r²SCAN+rVV10 run on rhombohedral Ga3AlPAs3 (R3m, no. 160), +2.4% isotropic strain within the (11-20) plane finished: strain energy = 13.18 meV per atom, half-trace of the in-plane stress tensor (compression negative) = 3.891 GPa
DFT-PBEsol run on monoclinic LuCuSnS3 (P21/m, no. 11) finished: static dielectric constant = 38